{"compound": "reaction Al(CH3CH(CH2)CH3)3* → Al(CH3CH(CH2)CH3)2* + CH3CH(CH2)CH3* on Al-terminated θ-CuAl2(001) precovered with 1.1 iPr-amd per nm²", "system": "1.83 nm² cell, iPr-amd: N,N'-diisopropylacetamidinate", "method": "rev-vdW-DF2", "remark": "this method missed its lab check on clean surfaces' barriers; the layer rearranges into a higher form than its reference, and a lower one may exist; the barrier may be far too high, as the top wasn't joined to the reactant; any barrier to entering the layer is left out; no saddle, as the path falls straight to the products", "E_a,app along the proposed path (gas-phase reactant as reference) [eV]": -0.31}